Simulation summary

We ran PBE+D3(BJ) on a two-dimensional (2D) nanosheet of TaTe2 in P63mc (1 layer) and found that its N(E) within ~0.2 eV of EF is 1.004 states/eV per atom.

We ran PBE on Nb (110) (7.0 Å film) and found that its N(E) within ~0.2 eV of EF is 1.393 states/eV per atom.

We ran r²SCAN on Ti2CN in P4/mmm and found that its N(E) within ~0.2 eV of EF is 0.303 states/eV per atom and its mean Fermi velocity ⟨vF⟩ is 6.276 10⁵ m/s.

We ran PBEsol on MoPt2-type Ni2V (010) (5.3 Å film) and found that its N(E) within ~0.2 eV of EF is 1.708 states/eV per atom.

When Ga2Li3 (0001) in R-3m (18.4 Å film) is calculated with PBEsol, the N(E) within ~0.2 eV of EF is 0.366 states/eV per atom.

When the (010) surface of HfVSi4 in Amm2 (7.1 Å film) is calculated with r²SCAN, the N(E) within ~0.2 eV of EF is 0.354 states/eV per atom.

We ran PBEsol on the (101) surface of Zr2Rh in I4/mcm (8.4 Å film) and found that its N(E) within ~0.2 eV of EF is 1.240 states/eV per atom.

We ran r²SCAN on the (11-20) surface of PtAgCu3 in R3m (4.1 Å film) and found that its N(E) within ~0.2 eV of EF is 0.612 states/eV per atom.

We ran PBEsol on FeNi (11-20) in P-6m2 (7.4 Å film) and found that its N(E) within ~0.2 eV of EF is 1.038 states/eV per atom, its spin polarization P close to the Fermi level is -73.59 % and its largest local magnetic moment (spin contribution) is 2.916 μB.

When the (11-20) surface of Ge2SiC in P3m1 (5.4 Å film) is calculated with PBE, the N(E) within ~0.2 eV of EF is 0.615 states/eV per atom.

When AgZr2 (001) in I4/mmm (6.0 Å film) is calculated with PBE, the N(E) within ~0.2 eV of EF is 1.701 states/eV per atom.

When IrNiSi2 in Pmn21 is calculated with PBE, the N(E) within ~0.2 eV of EF is 0.181 states/eV per atom.